DFT results

Calculations on a Zn atom (bonded to 4 O; 2.60 Å from the defect) at an O vacancy holding one H (charge +1; as H on metal; the missing O was bonded to 2 Ga and 2 Zn; nearest metals Zn at 1.7 Å, Ga at 1.7 Å, Ga at 2.3 Å, Zn at 2.6 Å and Zn at 3.6 Å) in amorphous InGaZnO4 with HSE06 on r2SCAN geometries (remark: such values missed their lab check; a learned potential made the glass) yield a ⁶⁷Zn quadrupolar coupling constant C_Q of 41.5 MHz.